First-principles data

Si [Fd-3m, No. 227], Ag_i at the Lomer dislocation, Burgers vector 1/2⟨110⟩, line along ⟨110⟩, glide plane (001), core structure: 5/7 ring, one defect per 15.4 Å of line; r2SCAN meta-GGA (remark: the crystal between the cell's cores is strongly sheared); dNN(Ag) at the dislocation core, q = +1: 2.53 Å; Löwdin Q(Ag), core site, charge state +1: 0.74 e; core-centre distance of the minimum-energy site, charge +1: 0.8 Å; excess Voronoi volume of its most stable site in the clean dislocation core, for charge state +1: 8.6 %